Calculated properties

SevenNet-0 (machine-learned potential) run on Ag2CoGeSe4 (No. 31) (remark: not the ground state) finished: min. optical phonon freq. at Γ (imag. as negative) = 32.87 cm-1
DFT-PBEsol run on La2S2HF (P-6m2) finished: min. optical phonon freq. at Γ (imag. as negative) = 90.59 cm-1, relative permittivity εr (electronic contribution, averaged over directions) = 6.755, n_avg (long-wavelength limit, mean over directions) = 2.599, birefringence (ne − no) = -0.022
PET-MAD-S 1.6 (machine-learned potential) run on AsBiFr3Na2Rb (No. 156) finished: min. optical phonon freq. at Γ (imag. as negative) = 24.43 cm-1
hybrid DFT (HSE06) run on Al5Co2Ta (No. 139) finished: min. optical phonon freq. at Γ (imag. as negative) = 135.2 cm-1